First-principles data

Formula, Symmetry, Method, Neel temperature [K], Mean field temperature [K], Curie Weiss temperature [K], Magnon bandwidth [meV], Fastest magnon speed [km/s], Slowest magnon speed [km/s]
K2OsCl4F2, I4/mmm, r²SCAN+rVV10, 16, 21, -25, 5.8, 3.8, 2.9